DFT results

Experiment gives unstrained Te2I (phase not stated) a band gap of 0.69 eV (single crystal, thermal gap from conductivity, electrical conductivity vs temperature). Within HSE06+D3, ditellurium iodide (Te2I) (C2/m, monoclinic) (sheared by +4.5% between the [001] and [010] axes) is found to have a calculated E_gap of 0.98 eV.